Computed values

Task: estimate the PBE result for marokite (CaMn2O4).
Answer: longitudinal acoustic velocity (vL) 6.04 km/s, transverse sound velocity 3.63 km/s and Debye temperature 524 K

Q: What does revPBE give for L12 Ni3Al?
A: The longitudinal acoustic velocity (vL) is 6.25 km/s, the transverse sound velocity is 3.40 km/s and the Debye temperature is 491 K.
When it is measured, the Debye temperature is 467 K (Cu3Au type, calorimetric, from fit at 10 to 15 K).